{"formula": "α-tin monoxide", "xc": "DFT (LDA)", "DOS near EF (about ±0.4 eV) [states/eV per atom]": 0.060}
{"formula": "Mg₃CuAl₃Ge₂", "sg": "No. 157", "case": "neutral magnesium interstitial (Mgᵢ), 27-atom cell", "xc": "DFT-r2SCAN", "DOS near EF (about ±0.4 eV) [states/eV per atom]": 0.236}
{"formula": "CaAgGe₂", "case": "(010)-oriented slab, about 8 Å thick (on the ordered crystal's own axes), with Au for the outermost Ag", "xc": "HISS", "DOS near EF (about ±0.2 eV) [states/eV per atom]": 0.387}
{"formula": "hexagonal YH3O3", "sg": "P63/m", "case": "(0001) surface, 3.5 Å film", "xc": "PET-OMAD-S+D3(BJ) (machine-learned potential)", "specific surface energy [J/m^2]": 0.56}
{"formula": "Co₂FeAl", "sg": "No. 139", "xc": "MACE-MPA-0 (machine-learned potential)", "G_VRH [GPa]": 99.89, "Young's modulus E in the Hill approximation [GPa]": 260.0, "elastic tensor component C11 [GPa]": 294.2, "elastic tensor component C12 [GPa]": 180.3, "elastic tensor component C44 [GPa]": 145.5, "Poisson's ratio from the Hill-averaged bulk and shear moduli": 0.301}
{"formula": "CoPtCu", "sg": "No. 107", "xc": "DFT-r2SCAN", "DOS near EF (about ±0.2 eV) [states/eV per atom]": 0.548, "mean carrier speed at the Fermi energy [10⁵ m/s]": 4.617, "spin polarization P close to the Fermi level [%]": -43.77, "maximum local spin moment [Bohr magnetons]": 2.113}
{"formula": "Sc₃RuPt₂ (101̄0) surface", "sg": "No. 164", "case": "15.8 Å film", "xc": "DFT-PBEsol", "specific surface energy [J/m^2]": 1.74}
{"formula": "RbF2", "sg": "I4/mmm", "case": "Sr substituting for Rb, 1 in 8", "xc": "HISS", "DOS near EF (about ±0.4 eV) [states/eV per atom]": 0.795}
{"formula": "Zr2PdZn2", "sg": "P4/mbm", "case": "neutral Zr-on-Zn antisite, 30-atom cell", "xc": "DFT-PBEsol", "DOS near EF (about ±0.4 eV) [states/eV per atom]": 0.719}
{"formula": "trititanium aluminide (Ti₃Al)", "sg": "No. 139", "xc": "HSE12s", "DOS near EF (about ±0.2 eV) [states/eV per atom]": 0.629, "mean carrier speed at the Fermi energy [10⁵ m/s]": 3.302}
{"formula": "CoNi₂Pt₂Pd", "sg": "No. 119", "xc": "DFT-PBEsol", "DOS near EF (about ±0.4 eV) [states/eV per atom]": 1.415, "spin polarization P close to the Fermi level [%]": -33.93, "maximum local spin moment [Bohr magnetons]": 1.853}
{"formula": "Sc₁₂Ga₂AlZn", "sg": "No. 44", "xc": "PET-OMAD-S (machine-learned potential)", "polycrystalline transverse sound velocity [km/s]": 3.134, "Debye temperature from elastic constants [K]": 378.4}
{"formula": "Na₄Al₃GaP₄H₄", "sg": "No. 8", "xc": "PBEsol+D3", "remark": "doubtful: it includes the strain energy of another functional's geometry", "ΔEf [eV/atom]": -0.49}
{"formula": "In5GaP5As", "sg": "P3m1", "case": "Sb substituting for P (site 4 of 5), 1 in 20", "xc": "MACE-MPA-0 (machine-learned potential)", "substitution energy E_sub [eV]": 0.61}
{"formula": "NaLiInGaS₄", "sg": "No. 82", "xc": "SevenNet-0 (machine-learned potential)", "ΔEf [eV/atom]": -0.93}
{"formula": "γ-Ba₄Ta₂O₉", "sg": "No. 176", "case": "manganese at the tantalum position (Mn_Ta), 1 in 4", "xc": "BEEF-vdW", "cell spin magnetic moment [Bohr magnetons]": 2, "maximum local spin moment [Bohr magnetons]": 1.904}